Simulation summary

r2SCAN predicts that vysotskite (PdS) (space group P42/m) has a ρ of 6.61 g/cc, an energy relative to competing phases of -128 meV/atom and a cohesive energy of 3.99 eV atom⁻¹. Experiment gives it a density of 6.6 g/cm³ (tetragonal, 298.15 K) and a cohesive energy of 3.8 eV per atom.
r2SCAN gives NH4Na2Tl3Be2InAlF14 (space group P1) a ρ of 5.07 g/cc, an energy relative to competing phases of 17 meV/atom and a cohesive energy of 4.24 eV atom⁻¹.
r2SCAN+U gives RaUO4 (space group Pbcm) a ρ of 8.62 g/cc and an energy relative to competing phases of -68 meV/atom.
r2SCAN gives ordered K0.5Na0.5Si (space group I41/acd) a ρ of 1.83 g/cc, an energy relative to competing phases of 40 meV/atom and a cohesive energy of 2.89 eV atom⁻¹.
r2SCAN+D3 predicts that RhPt2 (space group P-3m1) has a ρ of 18.57 g/cc, an energy relative to competing phases of 17 meV/atom and a Fermi-level density of states of 1.25 per eV per atom.
r2SCAN gives TiMnPt2Si2 (space group Pmn21) a ρ of 10.32 g/cc, an energy relative to competing phases of 29 meV/atom, a cohesive energy of 5.61 eV atom⁻¹ and a Fermi-level density of states of 0.50 per eV per atom.
r2SCAN gives MgGa6Al5Nb3O24 (space group Cm) a ρ of 4.81 g/cc, an energy relative to competing phases of 30 meV/atom and a cohesive energy of 5.89 eV atom⁻¹.
r2SCAN gives MgSc3N4 (space group Pm-3m) a ρ of 3.99 g/cc, an energy relative to competing phases of 149 meV/atom, a cohesive energy of 5.80 eV atom⁻¹ and a Fermi-level density of states of 0.45 per eV per atom.
r2SCAN gives Ba4YBi2NbO12 (space group P2/m) a ρ of 7.04 g/cc, an energy relative to competing phases of 11 meV/atom and a cohesive energy of 5.55 eV atom⁻¹.
r2SCAN+U gives NaNiO2 (space group C2/m) a ρ of 4.77 g/cc and an energy relative to competing phases of 7 meV/atom. Experiment gives NaNiO2 (monoclinic low-temperature form, C2/m) a density of 4.72 g/cm³.
r2SCAN predicts that Mg4Al3O (space group R-3m) has a ρ of 2.44 g/cc, an energy relative to competing phases of 102 meV/atom, a cohesive energy of 3.21 eV atom⁻¹ and a Fermi-level density of states of 0.31 per eV per atom.
r2SCAN+rVV10 predicts that Se8S (space group C2) has a ρ of 4.60 g/cc and an energy relative to competing phases of 15 meV/atom.
r2SCAN predicts that Fe2NiH (space group Immm) has a ρ of 7.74 g/cc, an energy relative to competing phases of 78 meV/atom, a cohesive energy of 4.05 eV atom⁻¹ and a Fermi-level density of states of 0.51 per eV per atom.
r2SCAN+rVV10 predicts that LiCu2Bi9 (space group P3m1) has a ρ of 9.30 g/cc, a cohesive energy of 2.70 eV atom⁻¹ and a Fermi-level density of states of 0.159 per eV per atom.
r2SCAN gives Ge18Si5 (space group I-43m) a ρ of 4.31 g/cc and a cohesive energy of 3.95 eV atom⁻¹.
r2SCAN+U predicts that BiCuO2 (space group P21/c) (spin-paired calculation) has a ρ of 8.00 g/cc.
rev-vdW-DF2 predicts that NaSbN2 (space group R3m) has a ρ of 5.51 g/cc and an energy relative to competing phases of 292 meV/atom.
r2SCAN+U predicts that AgFePt2O6 (space group C2/m) has a ρ of 7.45 g/cc and an energy relative to competing phases of 71 meV/atom.
r2SCAN gives ZrO (space group Pm-3m) a ρ of 6.27 g/cc, an energy relative to competing phases of 231 meV/atom, a cohesive energy of 6.93 eV atom⁻¹ and a Fermi-level density of states of 0.78 per eV per atom.
r2SCAN+U gives SrFeO4 (space group I41/a) a ρ of 4.18 g/cc and an energy relative to competing phases of 214 meV/atom.
r2SCAN gives Dy6TmS8 (space group Fm-3m) a ρ of 7.02 g/cc, an energy relative to competing phases of -6 meV/atom and a Fermi-level density of states of 0.29 per eV per atom.
r2SCAN gives MgTi(PO4)2 (space group C2/m) a ρ of 3.30 g/cc, an energy relative to competing phases of 34 meV/atom and a cohesive energy of 5.77 eV atom⁻¹.
r2SCAN gives LaV2B6 (space group Immm) a ρ of 5.63 g/cc, an energy relative to competing phases of 53 meV/atom, a cohesive energy of 6.28 eV atom⁻¹ and a Fermi-level density of states of 0.43 per eV per atom.
r2SCAN+rVV10 predicts that PdAsSe (space group Pbcn) has a ρ of 6.80 g/cc, an energy relative to competing phases of 52 meV/atom and a cohesive energy of 3.75 eV atom⁻¹. In the lab, PdAsSe (kalungaite, Pa-3) shows a density of 7.59 g/cm³ (calculated from X-ray cell, natural mineral).
r2SCAN gives CuRu2O4 (space group Fd-3m) a ρ of 7.13 g/cc, an energy relative to competing phases of 128 meV/atom, a cohesive energy of 4.87 eV atom⁻¹ and a Fermi-level density of states of 0.54 per eV per atom.
r2SCAN gives BaO3 (space group Aea2) a ρ of 4.59 g/cc, an energy relative to competing phases of 103 meV/atom and a cohesive energy of 4.11 eV atom⁻¹.
r2SCAN predicts that Rb2Zn2Sb2I (space group I4/mmm) has a ρ of 4.88 g/cc, an energy relative to competing phases of 19 meV/atom, a cohesive energy of 2.25 eV atom⁻¹ and a Fermi-level density of states of 0.16 per eV per atom.
r2SCAN+U gives Zn2W3O8 (space group P63mc) a ρ of 9.31 g/cc and an energy relative to competing phases of 47 meV/atom.
r2SCAN gives Pt2US4 (space group I41/a) a ρ of 9.12 g/cc, an energy relative to competing phases of 45 meV/atom and a cohesive energy of 5.14 eV atom⁻¹.
r2SCAN+rVV10 gives Ag2CuTaSe4 (space group P-42m) a ρ of 6.08 g/cc, an energy relative to competing phases of 8 meV/atom and a cohesive energy of 4.18 eV atom⁻¹.
r2SCAN predicts that Cs8AlO4 (space group I-42m) has a ρ of 2.78 g/cc, an energy relative to competing phases of 76 meV/atom, a cohesive energy of 2.92 eV atom⁻¹ and a Fermi-level density of states of 0.31 per eV per atom.
r2SCAN gives Ca4Sc2Pb2CO (space group P4/mmm) a ρ of 5.37 g/cc, an energy relative to competing phases of 89 meV/atom, a cohesive energy of 4.45 eV atom⁻¹ and a Fermi-level density of states of 0.05 per eV per atom.